{"formula": "orthorhombic Ag3PS4", "sg": "Pmn2_1", "case": "uniaxial ε_[010] = -3.6%, ε_⊥ = 0", "xc": "PBEsol+D3", "mean electron effective mass [m_e]": 0.25}
{"formula": "trigonal CdMg3Zn4Se8", "sg": "P3m1", "xc": "r²SCAN+rVV10", "mean electron effective mass [m_e]": 0.16}
{"formula": "orthorhombic LiGeN", "sg": "Pnma", "xc": "PBEsol", "remark": "doubtful", "mean electron effective mass [m_e]": 1.52}
{"formula": "tetragonal PbAl2S4", "sg": "I422", "xc": "PBEsol", "mean electron effective mass [m_e]": 0.27}
{"formula": "antifluorite Mg2C", "xc": "PBEsol", "mean electron effective mass [m_e]": 0.26}
{"formula": "trigonal ordered In0.5Ga0.5N", "sg": "P-3m1", "xc": "OFR2", "mean electron effective mass [m_e]": 0.08}
{"formula": "orthorhombic SrTaNO2", "sg": "Pmc2_1", "case": "uniaxially strained by -1% along [010]", "xc": "PBEsol", "mean electron effective mass [m_e]": 0.51}
{"formula": "anticotunnite Li2O", "case": "uniaxial ε_[001] = +1.5%, ε_⊥ = 0", "xc": "PBEsol", "remark": "doubtful: the differences between the cells may be largely numerical noise or rounding", "mean electron effective mass [m_e]": 0.79}
{"formula": "trigonal MgAl2HfO6", "sg": "P-3m1", "xc": "rev-vdW-DF2", "mean electron effective mass [m_e]": 1.58}
{"formula": "wolframite-type MgWO4", "xc": "mTASK", "mean electron effective mass [m_e]": 2.70}
{"formula": "tetragonal BaLa2Nb2O9", "sg": "I4/mmm", "case": "uniaxially strained by -1% along [100]", "xc": "r2SCAN", "mean electron effective mass [m_e]": 0.45}
{"formula": "C16H4Br4N4", "sg": "P-1", "xc": "HSE06+D3", "remark": "doubtful", "mean electron effective mass [m_e]": 3.57}
{"formula": "O1-NiO2", "sg": "P-3m1", "xc": "LDA", "remark": "doubtful: it relaxed to a cell whose proportions differ from the given one's by over 8%", "mean electron effective mass [m_e]": 0.64}
{"formula": "BaBi2O4", "sg": "R-3m", "xc": "rev-vdW-DF2", "mean electron effective mass [m_e]": 2.70}
{"formula": "rhombohedral LaCuF6", "sg": "R-3", "xc": "optB88-vdW+U+SOC", "remark": "doubtful", "mean electron effective mass [m_e]": 1.97}
{"formula": "monoclinic Cs2HfCl4Br2", "sg": "C2/m", "xc": "PBEsol", "remark": "doubtful", "mean electron effective mass [m_e]": 1.86}